Calculated properties

We ran DFT (r2SCAN) on tetragonal Ga2Au2La [#129] and found that its density of states at the Fermi level with spin-orbit coupling is 0.52 per eV per atom.

We ran DFT (r2SCAN) on tetragonal Ir4ScLa2As3 [#115] and found that its density of states at the Fermi level with spin-orbit coupling is 0.45 per eV per atom.

When orthorhombic CoAc4Cl5 [#71] is calculated with r²SCAN+rVV10, the density of states at the Fermi level with spin-orbit coupling is 0.27 per eV per atom.

When rhombohedral Sc2SbSe [#166] is calculated with DFT (r2SCAN), the density of states at the Fermi level with spin-orbit coupling is 0.49 per eV per atom.

We ran DFT (r2SCAN) on orthorhombic elemental mercury [#65] and found that its density of states at the Fermi level with spin-orbit coupling is 0.28 per eV per atom.

When La2Pd2GeBi [P-6m2] is calculated with DFT (r2SCAN), the density of states at the Fermi level with spin-orbit coupling is 0.57 per eV per atom.

When monoclinic Sn5In6 [#12] is calculated with DFT (r2SCAN), the density of states at the Fermi level with spin-orbit coupling is 0.44 per eV per atom.

We ran r²SCAN+rVV10 on Ca6AuBi5 [Cmmm] and found that its density of states at the Fermi level with spin-orbit coupling is 0.44 per eV per atom.

We ran r²SCAN+rVV10 on CsEuZnTe3 [Cmcm] and found that its density of states at the Fermi level with spin-orbit coupling is 0.60 per eV per atom.

When orthorhombic PtCuO2 [#47] is calculated with r²SCAN+U, the density of states at the Fermi level with spin-orbit coupling is 0.35 per eV per atom.

When rhombohedral Sn4Pt2Mn [#166] is calculated with DFT (r2SCAN), the density of states at the Fermi level with spin-orbit coupling is 0.24 per eV per atom.

We ran DFT (r2SCAN) on orthorhombic IrNiYLa [#38] and found that its density of states at the Fermi level with spin-orbit coupling is 0.61 per eV per atom and its cohesive energy with SOC is 5.29 eV/atom.

We ran DFT (r2SCAN) on orthorhombic CoHfSi3 [#65] and found that its density of states at the Fermi level with spin-orbit coupling is 0.26 per eV per atom and its cohesive energy with SOC is 5.47 eV/atom.

When monoclinic Au5Rh3Ba16 [#8] is calculated with DFT (r2SCAN), the density of states at the Fermi level with spin-orbit coupling is 0.64 per eV per atom.

We ran DFT (r2SCAN) on hexagonal Sn5Pt4 [#194] and found that its density of states at the Fermi level with spin-orbit coupling is 0.31 per eV per atom.

When orthorhombic Pt6Rh5Fe [#71] is calculated with DFT (r2SCAN), the density of states at the Fermi level with spin-orbit coupling is 1.23 per eV per atom and the cohesive energy with SOC is 5.25 eV/atom.